Simulation summary

Sc₁₀RuZn₃ in P6₃/mmc, hexagonal by r²SCAN → formation enthalpy -0.30 eV atom⁻¹
CaRhPdAs₂ in I4̄m2, tetragonal by r²SCAN → formation enthalpy -0.78 eV atom⁻¹
Sr₂CeMnO₆ in P2₁/c, monoclinic by r²SCAN+U → formation enthalpy -3.00 eV atom⁻¹
LiMnNiGe in F4̄3m, cubic by r²SCAN → formation enthalpy -0.35 eV atom⁻¹